{"compound": "Ge2Sb2S5", "space_group": "P-3m1", "method": "r2SCAN+D4", "shear elastic modulus [GPa]": 17, "elastic modulus (E) [GPa]": 41}
{"compound": "ZnIn₂SeS₃", "space_group": "P1, #1", "method": "r2SCAN+rVV10", "shear elastic modulus [GPa]": 21, "elastic modulus (E) [GPa]": 53}